Calculated properties

gas-phase conversion of ScCl3 to Sc(SiH3)Cl2 via silylation by SiH4 with release of HCl
functional: ωB97X-D3(BJ)
length of the new scandium–silicon bond in the first reaction product: 2.68 Å
Mayer's bond order for the new scandium-silicon bond in the first-listed product: 0.94
Hirshfeld charge q(Sc) in the first product: 0.65 e
new H–Cl bond length in the second product: 1.28 Å
Mayer bond order of the second product's new hydrogen–chlorine bond: 0.99

gaseous Sc(SiMe3)Cl2, name: dichloro(trimethylsilyl)scandium
functional: ωB97X-D3(BJ)
distance between Sc and Si: 2.671 Å
central atom–ligand distance d(Sc–Cl): 2.287 Å
Cl–Sc–Cl angle: 134 deg
chlorine–scandium–silicon angle: 112 deg

gaseous Sc(SiMe3)Cl2⁺, doublet, rearranged, cation of: dichloro(trimethylsilyl)scandium
functional: ωB97X-D3(BJ)
distance between Sc and Si: 2.695 Å
shortest d(Sc–Cl): 2.241 Å

gaseous Sc(SiH3)3⁻, doublet, anion of: tris(silyl)scandium
functional: ωB97X-D3(BJ)
central atom–ligand distance d(Sc–Si): 2.817 Å
minimum Si-Sc-Si angle: 118 deg
maximum Si-Sc-Si angle: 122 deg

gaseous Sc(SiMe3)Cl2⁻, doublet, anion of: dichloro(trimethylsilyl)scandium
functional: ωB97X-D3(BJ)
distance between Sc and Si: 2.795 Å
central atom–ligand distance d(Sc–Cl): 2.401 Å
Cl–Sc–Cl angle: 126 deg
smallest Cl–Sc–Si bond angle: 116 deg
largest chlorine–scandium–silicon bond angle: 118 deg